Formula & System & Theory & Reacting Ru-C bond length in reactant 1 [angstrom] & MBO of the reacting Ru–C bond in reactant 1 & Atomic charge of Ru in the first reactant from Hirshfeld population analysis [e] & Internuclear distance of the reacting H–N bond in the second reactant [angstrom] & H–N Mayer bond order in the second reactant (reacting bond) \\
\hline
gas-phase protolysis Ru(dmpd)2 + N2H4 → Ru(NH2NH)(dmpd) + Hdmpd & Hdmpd: 2,4-dimethyl-1,3-pentadiene, dmpd: 2,4-dimethylpentadienyl & ωB97X-D3(BJ) & 2.15 & 2.79 & 0.38 & 1.02 & 0.99 \\